According to r²SCAN+rVV10, Cd31NbTe24Se8 (Cmm2) (remark: the magnetic order is undecided) has a max. atomic moment of 1.68 μ_B, a μ$_{0M}$ of 0.02 T, an unsigned degree of spin polarisation at E$_{F}$ of 75 % and an energy of the lowest non-ferromagnetic order relative to the ferromagnetic state of 0.0 meV per magnetic atom.